{"compound": "Si dangling bond (backed by three C) with added S near the interface of nitrided SiO2 on the polar faces of 4H-SiC", "system": "interface 1, nitrided SiO₂ against the Si face ((0001)) of 4H-SiC, 0.7 Å into the 4H-SiC", "method": "HISS", "remark": "one site in one model; the site was built around H, so may be tight; a lower structure may be missing; its depth differs with its charge; not checked against measurements", "passivation reaction energy (negative if exothermic) exchanging atoms with orthorhombic S8 (Fermi level at mid-gap of 4H-SiC) [eV]": -0.52, "passivation reaction energy (negative if exothermic) from H2S, releasing H2 (Fermi level at mid-gap of 4H-SiC) [eV]": -0.03}
{"compound": "V_O–S complex near the a-Al₂O₃/β-Ga₂O₃(2̄01) interface", "system": "depth 1.1 Å in β-Ga₂O₃ (from interface 1)", "method": "HISS", "remark": "one site in one model; not checked against measurements", "passivation reaction energy (negative if exothermic) exchanging atoms with orthorhombic S8 (Fermi level at mid-gap of β-Ga2O3) [eV]": 0.75, "passivation reaction energy (negative if exothermic) from H2S, releasing H2 (Fermi level at mid-gap of β-Ga2O3) [eV]": 1.25}